Calculated properties

formula & case & theory & remark & surface-normal component of the infrared intensity per cell [km/mol] \\
\hline
amorphous SiO$_2$ slab bearing 4.1 OH per square nanometer of surface & band of the bend of OH bonded to Si (mixed with the Si-O stretch of OH bonded to Si; motion of the slab's own bonds; the highest in wavenumber of 4 such; one mode per cell) at the reacting site after the step O-H* + O-MoCl4* → (O)2MoCl3* + HCl (earlier: MoCl5 binds at O-H and loses Cl as HCl), lateral cell size 1.5 nm² & PBEsol & not checked against measurements; one small patch, and a learned potential made the glass; the product may have lower forms & 49 \\
Si(110), with one H on each top Si atom & band of the bend of SiH bonded to three Si (6 modes per cell) at the reacting site before the step Si-H* + SiMe3(NMe2) → Si-SiMe3* + HNMe2, 1.3 nm² cell & r2SCAN+rVV10 & not checked against measurements; this method's intensities are noisy on Si and Ge, and weak ones by twofold or more & 3.4 \\